crystal & space group & system & method & ionization energy [eV] & experiment \\
\hline
Ge5Si2C & P3m1 & (11-20) surface, 7.5 Å film & DFT-LDA & 4.75 & - \\
(010)-oriented orthorhombic SiO$_{2}$ surface & No. 33 & 17.8 Å film & PBE0@PBE & 9.87 & SiO2 (amorphous): ionisation energy = 9.4 eV \\